DFT results

zinc-blende AlAs in F-43m, cubic, Nb(Al) center | r2SCAN meta-GGA | Bader charge of the Nb atom (defect charge +2) 1.49 e | Bader charge of the Nb atom (defect charge +1) 1.38 e | Bader charge of the Nb atom (defect charge 0) 1.23 e
MgO in Fm-3m, cubic, Nb(Mg) center | r2SCAN meta-GGA | Bader charge of the Nb atom (defect charge +3) 2.85 e | Bader charge of the Nb atom (defect charge +2) 2.42 e | Bader charge of the Nb atom (defect charge +1) 1.92 e | Bader charge of the Nb atom (defect charge 0) 1.37 e
beta-Ga2O3 in C2/m, Nb on Ga's site, on the 4i site with 6 O neighbours at a mean 2.00 Å | r2SCAN meta-GGA | Bader charge of the Nb atom (defect charge +2) 2.92 e | Bader charge of the Nb atom (defect charge +1) 2.53 e
2H-MoS2, Nb(Mo) center | r²SCAN+rVV10 | Bader charge of the Nb atom (defect charge -1) 1.68 e
zinc-blende AsGa in F-43m, cubic, Nb(Ga) center | r2SCAN meta-GGA | Bader charge of the Nb atom (defect charge +1) 1.36 e | Bader charge of the Nb atom (defect charge 0) 1.22 e
wurtzite AlN in P63mc, Nb on Al's site | r2SCAN meta-GGA | Bader charge of the Nb atom (defect charge +2) 2.43 e | Bader charge of the Nb atom (defect charge +1) 2.10 e | Bader charge of the Nb atom (defect charge 0) 1.73 e | Bader charge of the Nb atom (defect charge -1) 1.33 e
monoclinic ZrO2 in P21/c, Nb on Zr's site | r2SCAN meta-GGA | Bader charge of the Nb atom (defect charge +1) 2.88 e | Bader charge of the Nb atom (defect charge 0) 2.53 e | Bader charge of the Nb atom (defect charge -1) 2.16 e
monoclinic HfO2 in P21/c, Nb on Hf's site | r2SCAN meta-GGA | Bader charge of the Nb atom (defect charge +1) 2.89 e | Bader charge of the Nb atom (defect charge 0) 2.52 e | Bader charge of the Nb atom (defect charge -1) 2.11 e | Bader charge of the Nb atom (defect charge -2) 1.89 e
4H-CSi, Nb(C) center, Wyckoff 2a site, 4-fold coordinated by Si, mean neighbour distance 1.89 Å | r2SCAN meta-GGA (remark: this charge state isn't settled) | Bader charge of the Nb atom (defect charge +3) 0.94 e
2H-MoSe2, Nb(Mo) center | r²SCAN+rVV10 | Bader charge of the Nb atom (defect charge -1) 1.48 e
α-N4Si3, Nb(Si) center, substitutional on Wyckoff letter c (multiplicity 6), nitrogen coordination number 4, mean neighbour distance 1.74 Å | r2SCAN meta-GGA | Bader charge of the Nb atom (defect charge +1) 2.49 e | Bader charge of the Nb atom (defect charge 0) 2.19 e | Bader charge of the Nb atom (defect charge -1) 1.84 e | Bader charge of the Nb atom (defect charge -3) 1.49 e